First-principles data

With PBEsol on r2SCAN geometries, we obtain for a single interstitial La atom in a-Ga2O3 (averaged over cells with only the lowest-energy site of each counted) (remark: not checked against measurements; a learned potential made the glass; a charge between them is left out, as it didn't stay on the guest) a (3+/+) defect level above the top of the valence band of 1.78 eV.